1. gaseous AlCl(SMe), name: chloro(methanethiolato)aluminium: r2SCAN-D4//ωB97X-D3(BJ) (remark: not checked against measurements) first vertical ionization energy 8.22 eV, IP_ad 7.35 eV, vertical first electron affinity 1.33 eV, EA_adiab 1.87 eV, negative-ion vertical detachment energy 2.26 eV
2. a free-standing (100) film of 6 cation layers cut from monoclinic (P21/c) ZrO2, at -3% biaxial strain, bare: HSE06 on r2SCAN+rVV10 geometries (remark: not checked against measurements; the k-mesh can miss a band edge) mean ionization potential (IP) of the top and bottom surfaces 8.26 eV, electron affinity referenced to the mean vacuum level of the two surfaces 2.93 eV, computed band gap (counting any surface states) 5.34 eV
3. Pca2₁ HfO2 with Y on 12.5% and Nb on 12.5% of the cation sites, stress-free boundary conditions, one quasirandom Hf24Y4Nb4O64 simulation cell, whole-cell polarization switching that swaps polar and spacer layers: HSE06 on r2SCAN+rVV10 geometries (remark: another path to the same state is lower) computed band gap (at the transition state) 5.07 eV
4. F on O's site in amorphous In-Zn oxide (In:Zn = 1:2), at an O site originally bonded to Zn at 1.86 Å, Zn at 1.90 Å, Zn at 1.90 Å, Fermi level at the conduction band minimum, against ½F2 and ½O2: r2SCAN meta-GGA (remark: a learned potential made the glass; not checked against measurements; one site in one model) formation energy at charge +1 -1.55 eV
5. the reaction Rh(CH2CHCH2)(CO)2(g) + 3/2 HCOOH(g) → Rh(s) + 3/2 CO2(g) + 3/2 C2H2(g) + 2 CO(g) + 5/2 H2(g): optB88-vdW//rev-vdW-DF2 (remark: this method missed its lab check, putting depositions too far uphill) electronic reaction energy ΔEr 4.42 eV, reaction free energy ΔG(T = 200 °C, pi = 1 bar for each gas) 0.64 eV, reaction free energy ΔG(T = 300 °C, pi = 1 bar for each gas) 0.00 eV, reaction free energy ΔG(T = 400 °C, pi = 1 bar for each gas) -0.65 eV
6. ordered Hf0.5Zr0.5O2 [Pc], manganese interstitial defect, ordered alloy, lowest-energy configuration along the migration path: DFT (PBEsol) (remark: a rival form or path lies close; the supercell may bias an open shell's anisotropy; not checked against measurements) algebraically smallest eigenvalue of Pij, the elastic dipole tensor, in the 0 charge state (positive if the crystal expands) 9.5 eV, P2 (q = 0), elastic dipole tensor eigenvalue with P1 ≤ P2 ≤ P3 (positive for expansion) 11.7 eV, highest principal component of the elastic dipole tensor, P_max (charge state 0, positive for expansion of the host) 16.8 eV
7. N2 interstitial in amorphous In-Ga oxide with a cation ratio of In:Ga = 2:1, averaged over sites adjacent to voids, EF at the CBM, relative to N2 gas: HISS (remark: a learned potential made the glass; not checked against measurements; without dispersion) formation energy at charge 0 1.67 eV
8. low-density non-crystalline InGaZnO4 (mass density 5.24 g/cm³), In atom (with a share of the trapped electrons; neighbours O at 2.06, 2.09 and 2.25 Å; nearest metal In at 2.76 Å; 2.13 Å from the defect) at an O vacancy holding one H (charge -1; as H on metal; the missing O was bonded to 2 In and 2 Zn; nearest metals In at 1.5 Å, In at 2.1 Å, Zn at 2.5 Å, Zn at 2.6 Å and Ga at 3.9 Å): HSE06 on r2SCAN geometries (remark: such values missed their lab check, which had only other elements; a learned potential made the glass; metals trap two of the electrons, and in HSE06 such forms are almost never as stable as charge +1; the sign means little, as η is near 1) ¹¹⁵In nuclear quadrupole coupling constant (C_Q) -303 MHz, quadrupole asymmetry parameter η 0.96
9. Al(CH3) on the Al-precovered (13.8 atoms nm⁻²), Al/Sc-terminated Al3Sc(111) surface, supercell area of 1.16 nm²: rev-vdW-DF2 shortest Al_ads–Al_surf distance 2.60 Å, intra-adsorbate Al–C bond length 1.97 Å, intra-adsorbate C–H bond length 1.10 Å
10. dissociation RuO(Me-amd)* → RuO* + Me-amd* on the Ru(10-15) surface, Me-amd: N,N'-dimethylacetamidinate: harmonic transition-state theory on r2SCAN+rVV10//rev-vdW-DF2 (remark: the same calculation in rev-vdW-DF2 missed its lab check on barriers; the barrier may be too low, as DFT didn't follow the whole path) log10(kf/s⁻¹) at 200 °C 4.7, log10(kf/s⁻¹) at 300 °C 6.2, log10(kf/s⁻¹) at 400 °C 7.2, log10(k_rev/s⁻¹) at 300 °C, per site at unit coverages 1.2
11. •C≡Si3 center with F added close to the SiO2/4H-SiC{0001} interface, 0.9 Å into the 4H-SiC from its (000-1) carbon-face interface with SiO2 (interface 2): HSE06 hybrid DFT (remark: one site in one model; shallow levels aren't counted; a lower structure may be missing) stable net charge throughout the forbidden gap of the 4H polytype of SiC 0.00 e
12. gas-phase electron-impact dissociative ionization Pt(C2H4)(CO)2 + e⁻ → C2H4⁺ + Pt(CO)2 + 2e⁻: r2SCAN-D4//ωB97X-D3(BJ) (remark: not checked against measurements) Eth (thermochemical, 0 K) 11.43 eV